Calculations on Ir5Co2La12 (C2/m) with DFT (r2SCAN) yield a mean Bader basin volume V_Bader of La of 26.4 Å3, a mean Bader basin volume V_Bader of Co of 23.2 Å3 and a mean Bader basin volume V_Bader of Ir of 37.4 Å3.
Calculations on BiMnWO6 (Cc) with r2SCAN+U yield a mean Bader basin volume V_Bader of Bi of 18.2 Å3, a mean Bader basin volume V_Bader of Mn of 7.9 Å3, a mean Bader basin volume V_Bader of W of 8.6 Å3 and a mean Bader basin volume V_Bader of O of 13.8 Å3.
With DFT (r2SCAN), we obtain for Cr5NiS8 (P-1) a mean Bader basin volume V_Bader of Ni of 10.6 Å3, a mean Bader basin volume V_Bader of Cr of 9.7 Å3 and a mean Bader basin volume V_Bader of S of 21.8 Å3.
With DFT (r2SCAN), we obtain for Au3Ag3Pt2 (Immm) a mean Bader basin volume V_Bader of Pt of 17.4 Å3, a mean Bader basin volume V_Bader of Ag of 15.0 Å3 and a mean Bader basin volume V_Bader of Au of 18.0 Å3.
Calculations on AgTl2CsTe2 (Pmc21) with r2SCAN+rVV10 yield a mean Bader basin volume V_Bader of Cs of 38.9 Å3, a mean Bader basin volume V_Bader of Tl of 31.5 Å3, a mean Bader basin volume V_Bader of Ag of 25.3 Å3 and a mean Bader basin volume V_Bader of Te of 44.5 Å3.
Calculations on CuPt3Ba4 (Pmm2) with DFT (r2SCAN) yield a mean Bader basin volume V_Bader of Ba of 28.7 Å3, a mean Bader basin volume V_Bader of Pt of 33.5 Å3 and a mean Bader basin volume V_Bader of Cu of 26.4 Å3.
With r2SCAN+rVV10, we obtain for C10H7BrN2 (P21/c) a mean Bader basin volume V_Bader of C of 9.9 Å3, a mean Bader basin volume V_Bader of H of 5.8 Å3, a mean Bader basin volume V_Bader of N of 17.9 Å3 and a mean Bader basin volume V_Bader of Br of 35.1 Å3.
Calculations on WCsBr6 (R3m) with r2SCAN+U+rVV10 yield a mean Bader basin volume V_Bader of Cs of 35.7 Å3, a mean Bader basin volume V_Bader of W of 13.2 Å3 and a mean Bader basin volume V_Bader of Br of 37.0 Å3.
Calculations on HgCuCs2Br6 (I4/mmm) with r2SCAN+U+rVV10 yield a mean Bader basin volume V_Bader of Cs of 38.6 Å3, a mean Bader basin volume V_Bader of Cu of 12.3 Å3, a mean Bader basin volume V_Bader of Hg of 21.7 Å3 and a mean Bader basin volume V_Bader of Br of 35.7 Å3.
With r2SCAN+U, we obtain for VTiF6 (Fm-3m) a mean Bader basin volume V_Bader of Ti of 6.7 Å3, a mean Bader basin volume V_Bader of V of 9.6 Å3 and a mean Bader basin volume V_Bader of F of 15.4 Å3.
With DFT (r2SCAN), we obtain for cubic NbKO3 a mean Bader basin volume V_Bader of K of 15.6 Å3, a mean Bader basin volume V_Bader of Nb of 8.9 Å3 and a mean Bader basin volume V_Bader of O of 13.1 Å3.
Calculations on Ga8Ru3Y3 (Immm) with DFT (r2SCAN) yield a mean Bader basin volume V_Bader of Y of 15.6 Å3, a mean Bader basin volume V_Bader of Ru of 19.8 Å3 and a mean Bader basin volume V_Bader of Ga of 18.2 Å3.